Simulation summary

crystal, space group, case, theory, remark, result
ordered Hf0.5Zr0.5O2, Pc, "hafnium-site cobalt, net spin moment: 5 μB for charge 0, 4 μB for charge -1", DD-r2SCAN, the same atoms are lower as another defect; such values missed their lab check, Franck–Condon relaxation energy in charge state 0 after a vertical transition from charge state -1 1.11 eV; Huang–Rhys S of the final charge state 0 after a vertical transition at the geometry of charge state -1 32; effective harmonic phonon energy of the q = 0 potential energy curve in the 0/-1 configuration coordinate diagram 29 meV; Franck–Condon relaxation energy in charge state -1 after a vertical transition from charge state 0 1.26 eV; Huang–Rhys S of the final charge state -1 after a vertical transition at the geometry of charge state 0 34; effective harmonic phonon energy of the q = -1 potential energy curve in the 0/-1 configuration coordinate diagram 32 meV
HfO2 (polar orthorhombic Pca2₁) doped with Cr on 12.5% of the cation sublattice and charge-balanced by vacancies on 3.12% of O sites, -, "σ = 0, Hf28Cr4O62 SQS (one configuration), monodomain, direction 1 = longest axis, direction 3 = +P defined from the fluorite structure", r²SCAN, not checked against measurements, piezoelectric tensor element e33 -1.05 C/m2; piezoelectric tensor element e31 -1.34 C/m2; piezoelectric tensor element e32 -1.15 C/m2; piezoelectric tensor element e15 -0.22 C/m2; piezoelectric tensor element e24 0.48 C/m2
gaseous PH2(NEt2), -, name: (diethylamino)phosphine, CCSD(T)//ωB97X-D3(BJ), not checked against measurements, vertical ionization potential 8.53 eV; first adiabatic ionization energy 7.67 eV
the gas-phase dissociative electron attachment e⁻ + GeCl(OH)3 → GeCl(OH)2⁻ + OH, -, -, PBE0-D3(BJ)//ωB97X-D3(BJ), not checked against measurements, minimum energy thermochemically required for the reaction at 0 K 1.22 eV
B4C, Cm, "As on C's site, on the 2a site with 6 B neighbours at a mean 1.74 Å", r²SCAN, -, nearest-neighbor As-B distance (charge state +1) 1.86 angstrom; arsenic displacement from the lattice site in the +1 charge state 0.17 angstrom; nearest-neighbor As-B distance (charge state -1) 1.90 angstrom; arsenic displacement from the lattice site in the -1 charge state 0.28 angstrom
anatase TiO2 co-doped with 1 Al and 1 Sb on Ti sites per 16 formula units, -, "lowest-energy config. found, stress = 0, s.g. Pmm2, ideal-anatase axes a ≤ b", GGA-PBEsol, the same calculation in r2SCAN+rVV10 missed its lab check, "polar soft-mode frequency ω_SM along a 246 cm-1; frequency of the soft mode polarized along b 201 cm-1; soft phonon frequency for polarization along c 313 cm-1; Δε_soft/ε_ion along a 0.59; soft-mode share of the b-axis lattice permittivity 0.18; soft-mode fraction of the ionic dielectric tensor component ε_ion,cc 0.24"
Al(CH3CH(CH2)CH3)Cp adsorbed on Al-terminated γ-TiAl(110), -, -, rev-vdW-DF2, this method missed its lab check, "E_f [reference phases: Al(s), CH4(g), H2(g)] 7.06 eV"
sublimation Ga2(C4H7O3)2(Me)4(s) → Ga2(C4H7O3)2(Me)4(g) (C4H7O3 has SMILES COC(=O)C(C)[O-]), -, "molecular crystal in the P21/c structure, primitive cell of 2 formula units", rev-vdW-DF2, this method missed its lab check on differences between like compounds, ZPE correction to the sublimation energy -7.8 kJ/mol
"SiMe3(NEt2) adsorbed on diamond(100)-(2×1), with one H on each dimer atom", -, "non-dissociative adsorption, θ = 0.99 nm⁻²", r2SCAN+rVV10, -, shortest non-bonded adsorbate H to surface H distance 2.18 angstrom
wurtzite AlN with Gd on 16.7% of the cation sites, -, "(0001) film at -3% biaxial strain, one quasi-random Al40Gd8N48 cell", HSE06 on r2SCAN+rVV10 geometries, this method missed its lab check; 4f levels left out, computed bandgap (counting any defect levels) 4.52 eV
HfSiO4, I4_1/amd, "silicon vacancy, energetically preferred configuration in each charge state", DD-r2SCAN, the supercell may bias an open shell's anisotropy; not checked against measurements, "strain derivative of the defect formation energy, dE_f/dε, for biaxial tension in the (001) plane, q = -1, E_F at the VBM -112 meV/%; lowest slope of formation energy vs. tensile strain among defect orientations, uniaxial stress along [100], charge -1, Fermi level at the valence band maximum -62 meV/%; strain coefficient of the formation energy (tension positive) for uniaxial loading along [100] with free lateral relaxation, most positive over orientations, charge -1, Fermi level at E_V -44 meV/%"
gaseous CH3I, -, 10 Pa in N2 diluent (100 Pa), unimolecular rate theory on ωB97M-V//PBE0-D3(BJ), this method missed its lab check on main-group rates, log10 of an upper bound on the summed rates of all one-step unimolecular decomposition channels in s⁻¹ at 100 °C -19.3; log10 of an upper bound on the summed rates of all one-step unimolecular decomposition channels in s⁻¹ at 200 °C -12.9; log10 of an upper bound on the summed rates of all one-step unimolecular decomposition channels in s⁻¹ at 300 °C -8.7; log10 of an upper bound on the summed rates of all one-step unimolecular decomposition channels in s⁻¹ at 400 °C -5.7; temperature for an upper-limit total one-step unimolecular decomposition rate of 0.01 s⁻¹ 600 °C
"dissociative attachment of a free electron to BFI2 (gas phase, products BFI⁻ and I)", -, -, PBE0-D3(BJ)//ωB97X-D3(BJ), not checked against measurements, minimum energy thermochemically required for the reaction at 0 K 1.63 eV
amorphous In-Ga-Zn oxide (In:Ga:Zn = 1:2:1), -, "Zn atom (bonded to 4 O at 1.88 to 2.17 Å), defect-free, quenched sample 1", r²SCAN, such values missed their lab check; a learned potential made the glass, QCC C_Q for Zn-67 24.9 MHz; η_Q 0.81
CH3CHCHC* → CH2CHCHC* + H* on Al/Rh-terminated RhAl(110), -, -, rev-vdW-DF2, "the barrier may be far too high, as the path may not begin at the reactant's lowest pose", carbon-hydrogen distance in the activated complex (bond being broken) 1.52 angstrom; magnitude of the TS imaginary frequency with the slab atoms held fixed 853 cm-1; total net Bader charge of the adsorbed species in the TS geometry -0.93 e; ZPE difference between transition state and initial state -0.19 eV
ionizing collision of an electron with a free CHCl3 molecule producing CCl3 + H⁺ + 2e, -, -, PBE0-D3(BJ)//ωB97X-D3(BJ), -, minimum energy thermochemically required for the reaction at 0 K 17.37 eV
"Ti-site co-substituted α-PbO2-type TiO2 (2 Ga + 2 Sb, 8-f.u. cell)", -, "space group C2/c, lowest-energy configuration sampled, fully relaxed at zero pressure", HSE06 on r2SCAN+rVV10 geometries, not checked against measurements; the α-PbO2-type cell's phonons weren't tested, computed bandgap 4.17 eV
"ZrO2 in the polar orthorhombic Pca2_1 structure with Ce replacing 6.25% of the cations, the dopants filling adjacent (001) cation planes of the polar phase in turn", -, "Zr30Ce2O64 supercell, zero stress", GGA-PBEsol, not checked against measurements, computed bandgap (counting any defect levels) 2.11 eV
amorphous TiO2 with 4.1 OH/nm², -, "reaction [C4H12NSi]* + Ru(tmm)(CO)3 → [C4H12NSi]Ru(tmm)(CO)2* + CO (Ru(tmm)(CO)3 = tricarbonyl(trimethylenemethane)ruthenium) at a full inhibitor layer of bis(dimethylamino)dimethylsilane (bound by SiMe2(NMe2)2 + H* → SiC4H12N* + C2H7N; 2.0 per nm²), cell footprint 1.46 nm²", optB88-vdW//r2SCAN+rVV10, not checked against measurements; one patch of a glass that a learned potential made, reaction energy from the separated reactants to the adsorbed products 0.29 eV; reaction energy from the separated reactants to the separated products 0.54 eV
Si, -, "tin–vacancy pair, charge 0, spin 1, about D3d symmetry, nucleus: Si with 4 Si at 2.35 to 2.36 Å, 3.89 Å from the atom with the most spin, mean of 12 alike", PBEsol on HSE06 geometries, the ground state is unsure; the isotropic part lacks core polarization, isotropic hyperfine interaction with the ²⁹Si nucleus -3.02 MHz; axial component b of the ²⁹Si hyperfine tensor (A∥ = a + 2b) -1.32 MHz
reaction MoH(NH2)Cp2* → MoHCp2* + NH2* on Mo/N-terminated β-Mo2N(001), -, -, RPBE//rev-vdW-DF2, -, activation barrier relative to the adsorbed reactant 0.67 eV
step with initial state cyclo[CCCHCHCCHCHCH]* and final state CCHCHCHCCHCHC* on Rh (111), -, -, optB88-vdW//rev-vdW-DF2, not checked against measurements, "surface reaction energy ΔE, each adsorbate in its own cell -0.52 eV"
amorphous ternary oxide containing gallium and zinc in a mole ratio of 1 to 5, -, "O atom (bonded to 1 Ga and 3 Zn at 1.92 to 2.08 Å), defect-free quenched configuration #1", LAK on r2SCAN geometries, such values missed their lab check; a learned potential made the glass, ¹⁷O quadrupolar coupling constant C_Q 1.94 MHz
amorphous In-Ga-Zn oxide (In:Ga:Zn = 1:1:2), -, "O vacancy holding one H (charge 0; as H on metal; the missing O was bonded to 1 In, 1 Ga and 2 Zn; nearest metals Zn at 1.9 Å, Ga at 2.0 Å, In at 2.1 Å, Zn at 2.3 Å and Zn at 3.4 Å)", HSE06 on r2SCAN geometries, not checked against measurements; a learned potential made the glass; it may ionize in a larger cell; this form is never the stable one in HSE06, "square root of the second central moment of the full EPR spectrum due to In, Ga and H hyperfine interactions 266.4 mT; rms width of the whole ESR spectrum from In, Ga and H hyperfine coupling with the dominant nucleus omitted 12.6 mT; spin delocalization (participation ratio, fraction of the ~160-atom cell) 0.053"
gas-phase reaction SiMe3Cl + H2O → SiMe3(OH) + HCl, -, -, PBE0-D3(BJ), -, "imaginary frequency of the transition state (absolute value) 161 cm-1; internuclear distance of the partially broken O-H bond in the activated complex 0.987 angstrom; internuclear distance of the partially broken Si-Cl bond in the activated complex 2.419 angstrom; r‡(Cl···H), forming 1.999 angstrom; r‡(Si···O), forming 2.016 angstrom"
"pyridine adsorbed on bare α-quartz SiO2(0001), closed by siloxane bridges", -, "non-dissociative adsorption, θ = 0.70 nm⁻²", CCSD(T)-corrected RPA+rSE//r2SCAN+rVV10, not checked against measurements, ΔE_ads (negative means binding) -0.33 eV
"polar orthorhombic (Pca21) HfO2 with 75% Zr on the cation sites, the dopants filling adjacent cation planes in turn, normal to the a axis", -, "σ = 0, Zr24Hf8O64 simulation cell, monodomain, direction 1 = longest axis, direction 3 = +P defined from the fluorite structure", LDA, not checked against measurements, stiffness tensor element c11 412 GPa; stiffness tensor element c22 400 GPa; stiffness tensor element c33 380 GPa; stiffness tensor element c23 135 GPa; stiffness tensor element c13 131 GPa; stiffness tensor element c12 169 GPa
gas-phase reaction HfCl4(thf) → HfCl4 + THF, -, thf: tetrahydrofuran, PBE0-D3(BJ), not checked against measurements, bond dissociation energy at 298 K (as an enthalpy) 83.2 kJ/mol; reaction entropy at 298 K and 1 bar 159 J/(mol K)
gaseous PhSH, -, name: benzenethiol, PBE0-D3(BJ)//ωB97X-D3(BJ), -, vertical ionization potential 8.19 eV; first adiabatic ionization energy 8.09 eV
"BuPO3H2 adsorbed on TiN(111), with a full layer of O in the places of the next N, and H on one O in three", -, "non-dissociative adsorption, θ = 0.62 nm⁻²", rev-vdW-DF2, not checked against measurements; an idealized termination, ΔE_ads (negative means binding) -1.51 eV
Ta(HF)(NH)F2 adsorbed on N-terminated ε-TaN(10-11), -, -, rev-vdW-DF2, "some starts fell apart, so it may be short-lived", "Bader net charge Q_ads -0.59 e; adsorbate-induced work function change, one adsorbate per 1.12 nm² -0.46 eV; wavenumber of the stiffest harmonic adsorbate mode 3613 cm-1"
"aqueous cleavage of the Sn-O bond of Sn(OH)3-OIn(OH)2(H2O) (a cluster model of an oxide of In, Ga, Zn or Sn, such as IGZO or ITO) by oxalic acid", -, "1 M etchant, 3 more waters treated explicitly, bond from the metal to the incoming group forms first", LC-ωPBE-D3(BJ)/SMD//B3LYP-D4, "this method missed its lab check; includes the metal's uptake of water; the metal may hold too few waters; forms with a further bridge, which can be much lower, were left out", "Gibbs free energy of association of the separated reactants into the reactant complex at 25 °C -26.2 kJ/mol; Gibbs free energy of the intermediate (bond intact, new non-water ligand on the metal) relative to the separated reactants at 25 °C -71.4 kJ/mol; ΔG of TS2 vs. separated reactants (Sn–O cleavage, 25 °C) -0.6 kJ/mol; G_rel of the product complex (25 °C, reference: infinitely separated reactants) -15.5 kJ/mol"